Simulation summary

r2SCAN+rVV10//rev-vdW-DF2 run on Ir(211) with adsorbed BHF (remark: the same calculation in rev-vdW-DF2 missed its lab check; some starts fell apart, so it may be short-lived) finished: formation energy taking BH3(g), HF(g) and H2(g) as reference states = -2.90 eV
r2SCAN on HSE06 geometries run on α-Al2O3 (R-3c), Si on Al's site next to interstitial H, charge -1, spin 1/2, about C3 symmetry, nucleus: O with 3 Al at 1.78 to 1.88 Å, 2.6 Å from the atom with the most spin, mean of 3 alike finished: ¹⁷O CQ = 2.84 MHz, site spin magnetisation (Voronoi-cell integration) = 0.059 electrons
RPBE on r2SCAN+rVV10 geometries run on a shorted capacitor of wurtzite AlN (0001) between VN(110) electrodes, 8 cation planes thick, rock-salt VN strained to fit the film, abrupt single-domain model (remark: the same calculation in r2SCAN+rVV10 missed its lab check; the electrode is strained by up to 7.3%; an electrode reconstructed; includes any change in the interface's bonding) finished: electron barrier with polarization pointing away from the electrode minus that with it pointing toward the electrode = 0.46 eV
DLPNO-CCSD(T)/CBS//B3LYP-D4 plus ωB97M-V/SMD solvation run on OH⁻ attack on a Ga(OH)2(H2O)-AsH2 cluster representing GaAs with Ga–As bond rupture in aqueous medium, 1 further explicit water, etchant at 1 mol/L, hydrolysis (remark: this method missed its lab check; the change with temperature is unreliable; the metal has fewer neighbors than in many solids, so may react far more easily than its film; the metal may hold too few waters; with so few waters the separated reactants lie too high, so the etchant seems too reactive; ωB97M-V's barriers on metals are below measured ones) finished: log10(k_Eyring/s⁻¹) per bond at 80 °C with 1 mol/L etchant = -1.1
r2SCAN+rVV10 run on freestanding (001)-oriented ZrO2 thin film 6 cation layers thick, cut from the ferroelectric orthorhombic Pca2_1 phase, polar axis c, with 2 × (O added as a peroxide) on each face per 27 Å² cell, faces named by its polarization as cut (remark: not checked against measurements; the film left that phase as it relaxed, and what it became depends on the search) finished: mean bond length of peroxide O bound to 2 cations (at the polarization's negative face) = 2.15 Å, mean Bader charge of peroxide O bound to 2 cations (at the polarization's negative face) = -0.69 e
PBEsol + dilute-defect thermodynamics run on Zr4Al3 (P6/mmm), Al on Zr's site, the 2e Zr site (remark: not checked against measurements) finished: low-temperature effective formation energy at exact stoichiometry = 1.49 eV
a collision-limit estimate on ωB97M-V//PBE0-D3(BJ) run on gas-phase reaction SeH(SiMe3) → SeH + SiMe3 (remark: not checked against measurements) finished: upper-limit estimate of log10(k∞ / s⁻¹) at T = 200 °C = -20.9, upper-limit estimate of log10(k∞ / s⁻¹) at T = 300 °C = -14.3, upper-limit estimate of log10(k∞ / s⁻¹) at T = 400 °C = -9.6
RPBE at r2SCAN's lattice run on diamond cubic Si (Fd-3m), C on Si's site next to interstitial N, charge +1, Cs symmetry, local vibrational mode: the 3rd highest of 5, mainly a stretch of Si-C finished: harmonic vibrational frequency (64-site supercell, single k-point) = 698 cm^-1
DFT (PBEsol) run on Hf-doped rutile TiO2 (1 Hf replacing Ti in 8 formula units), (110) film clamped to the lattice of IrO2, space group Imm2, the ideal rutile cell's axes a ≤ b (remark: not checked against measurements; functionals give different space groups; for one orientation of the dopants; the cell is polar, so this may be a frozen ferroelectric's response; undoped rutile TiO2 comes out much too soft; includes local shifts around the defects) finished: ionic polarisation using formal charges = 32.1 μC/cm²
RPBE//rev-vdW-DF2 run on surface dissociation step IrH(PF3)3* + * → Ir(PF3)3* + H* on Al/Ir-terminated IrAl(110) (remark: this method puts whole depositions too far uphill) finished: energy of reaction with all species adsorbed separately = -0.27 eV
harmonic transition-state theory on RPBE//rev-vdW-DF2 run on surface dissociation step AlFI2* + * → AlI2* + F* on Al/Ni-terminated NiAl(110) (remark: a bond is so stretched that an adsorbate may be little more than its pieces) finished: log10(kf/s⁻¹) at 200 °C = 6.2, log10(kf/s⁻¹) at 300 °C = 7.4, log10(kf/s⁻¹) at 400 °C = 8.3
rev-vdW-DF2 run on reaction WCp2* + H* → W(Cp)* + CpH* on W(110) (remark: the saddle is only one stage's, and another may be higher; DFT didn't follow the whole path) finished: W-C separation at the saddle point for the dissociating bond = 2.85 angstrom, forming C-H bond distance at the TS = 1.10 angstrom, magnitude of the imaginary frequency at the transition state in the rigid-slab approximation = 88 cm^-1, q_Bader(ads) at the TS = -1.06 e, ZPE difference between transition state and initial state = 0.15 eV
r2SCAN+rVV10 run on Cu_5 on clean TiN(100), energetically preferred 3D or upright adsorption geometry finished: minimum Cu–Cu distance within the cluster = 2.33 angstrom, distance to the nearest surface N atom = 1.95 angstrom, net Bader charge of the cluster = -0.27 e, Σm_Hirshfeld over the cluster atoms (spin only) = 0.0 μB, adhesion energy relative to the free cluster frozen in its supported geometry (positive = bound) = 6.32 eV
r2SCAN on r2SCAN+rVV10 geometries run on bare, unpassivated amorphous InGaZnO4, O atom (bonded to C; one of 5 alike) of intact adsorbed W(CO)6, at a coverage of 0.86/nm² (remark: one small patch, and a learned potential made the glass; a bond of the surface opens) finished: ground-state Bader charge of O = -1.18 e, Bader charge on core-ionised O, counting the hole's positive charge = -0.73 e, gain in QTAIM electron population of the adsorbate due to the core hole (exaggerates the charge transfer) = 0.25, full span of initial-state O 1s XPS shifts within the set of like atoms (highest − lowest) = 0.47 eV
DFT (r2SCAN) run on polar orthorhombic (Pca21) Hf0.5Zr0.5O2 with Mg on 6.25% of the cation sites and compensating vacancies on 3.12% of the O sites, no applied stress, one SQS realization with cell contents Hf15Zr15Mg2O62 (remark: not checked against measurements) finished: ε∞ (mean) = 4.72
DFT (PBEsol) run on anatase TiO2 with 2 Ti replaced by W and 1 Ti vacancy per 8 f.u., lowest in energy of the arrangements tried, cell shape and volume relaxed, space group P2, parent anatase cell axes with a ≤ b (remark: the same calculation in r2SCAN+rVV10 missed its lab check; the cell is polar, so this may be a frozen ferroelectric's response) finished: soft-mode wavenumber along a = 93 cm^-1, b-axis soft-mode frequency = 93 cm^-1, frequency of the soft mode polarized along c = 270 cm^-1, fractional soft-mode contribution to ε_ion along a = 0.11, ratio of the soft-mode dielectric strength to the ionic permittivity along b = 0.11, Δε_soft/ε_ion along c = 0.11
ωB97M-V//ωB97X-D3(BJ) run on elimination of neutral NH3 from gaseous GaH3(NH3)⁻ (a loosely bound anionic complex) to form GaH3⁻ (remark: not checked against measurements; the ion is at best metastable; a dipole-bound anion wouldn't show in this basis) finished: energy of dissociation at 0 K = 0.22 eV
transition-state theory on r2SCAN+rVV10 run on pristine Ru(0001), reaction Ru(dmbd)(CO)3 → C9H9O3Ru* + H* (by C-H scission; Ru(dmbd)(CO)3 = tricarbonyl(2,3-dimethylbutadiene)ruthenium) at a full inhibitor layer of ethanol (bound by EtOH → C2H5O* + ½ H2; 5.7 per nm²), less one molecule per cell,, cell footprint 1.57 nm², gas pressure set to 10 Pa (remark: not checked against measurements; an unconfirmed saddle; the inhibitors move aside, over an unknown barrier; with estimated vibrations) finished: log10 of the prefactor of the reaction from the adsorbed state in s⁻¹ at 250 °C = 11.7, log10 of the rate constant from the adsorbed state in s⁻¹ at 250 °C = 0.6
transition-state theory on optB88-vdW//r2SCAN+rVV10 run on amorphous Si3N4 with 4.3 NH2 and 4.3 NH per nm², reaction [C5H9O2]* + Hf(NMe2)4 → NMe2* + [C5H9O2]Hf(NMe2)3 (Hf(NMe2)4 = tetrakis(dimethylamido)hafnium) at a full inhibitor layer of pivalic acid (bound by tBuCOOH + NH2* → C5H9O2* + NH3; 3.4 per nm²), 1.16 nm² cell, gas at 10 Pa (remark: not checked against measurements; from a constrained structure, not a true saddle; its edge-sharing tetrahedra may be unusually reactive; one patch of a glass that a learned potential made; other bonds change too; the final products' energy is unknown; the slab has a lower form; with estimated vibrations) finished: lg(r_net / s⁻¹) per site, competing pathways excluded, T = 150 °C = -65.1, lg(r_net / s⁻¹) per site, competing pathways excluded, T = 250 °C = -53.9, lg(r_net / s⁻¹) per site, competing pathways excluded, T = 350 °C = -46.3
DFT (r2SCAN) run on Sn on In's site with added H near the interface of amorphous HfO2 on amorphous In2O3, 3.0 Å into the amorphous In2O3 from interface 1 (remark: one site in one model; not checked against measurements) finished: Eb(H) at EF = midgap of a-In2O3 (vs. free H atom, Eb > 0 means bound) = 4.30 eV, binding energy of H relative to a free H atom (positive if bound), Fermi level at the CBM of amorphous In2O3 = 3.74 eV
DFT (r2SCAN) run on titanium-doped Hf0.5Zr0.5O2, antipolar orthorhombic phase (Pbca), dopant concentration 12.5% of cation sites, no applied stress, one SQS realization with cell contents Hf14Zr14Ti4O64 (remark: not checked against measurements) finished: energy relative to the polar orthorhombic Pca2_1 phase = -4.7 meV per formula unit
ωB97M-V//ωB97X-D3(BJ) run on NH2⁻ formation from gaseous AlH(NH2)2 by electron-induced ion-pair dissociation, leaving AlH(NH2)⁺ (remark: not checked against measurements) finished: thermodynamic threshold (T = 0 K) = 10.72 eV
r2SCAN on r2SCAN+rVV10 geometries run on CH3-terminated amorphous SiO2 (4.1 Si-CH3 nm⁻²), Al atom (bonded to 2 C and Cl, and to O of the surface) of intact adsorbed AlMe2Cl, at a coverage of 0.69/nm² (remark: one small patch, and a learned potential made the glass) finished: ground-state Bader charge of Al = 2.33 e, Bader charge on core-ionised Al, counting the hole's positive charge = 2.44 e, gain in QTAIM electron population of the adsorbate due to the core hole (exaggerates the charge transfer) = 0.13
DFT-LDA run on Ca and Ti co-doped wurtzite AlN (8.33% and 8.33% of cation sites, respectively), (0001) film, -2% epitaxial strain, one Al40Ca4Ti4N48 SQS supercell (remark: not checked against measurements) finished: lattice constant a = 3.099 angstrom, lattice constant c = 5.058 angstrom